When B2 ruthenium monosilicide is calculated with r2SCAN meta-GGA, the volume is 12.4 Å3/atom.

When Rb2MgSiS4 (I-42m, #121) is calculated with HSE06 hybrid DFT, the theoretical minimum direct energy gap is 4.748 eV.

We ran PET-MAD-S 1.6 (machine-learned potential) on Zr3Cu4Si2 (P-62m, #189) and found that its formation energy is -0.56 eV per atom.

We ran Stillinger-Weber (force field) on ordered Cd0.25Zn0.75Se0.5Te0.5 (Cm, #8) (+1.2% biaxial strain in the (001) plane) (remark: without LO-TO splitting) and found that its highest Γ-point phonon frequency is 301 cm-1.

When SnNb2GaSb2 (P-4m2) is calculated with mBEEF, the density of states within about 0.2 eV of the Fermi energy is 0.393 states/eV per atom.

When Ti3C2N (P-3m1, #164) (+2.4% uniaxial strain along [1-100]) is calculated with r2SCAN meta-GGA, the lowest ω_opt(Γ) (< 0 if imaginary) is 171.5 cm-1.

When Rb2K3AuO2Te (Pmm2, #25) is calculated with r2SCAN+D4, the average ε∞ is 3.175 and the mean long-wavelength refractive index is 1.782.

When LiAuH2 (R-3m, #166) (-3% uniaxial strain along [0001]) is calculated with optB88-vdW, the E_strain is 2.718 meV/atom and the uniaxial stress (tension positive) is -2.838 GPa.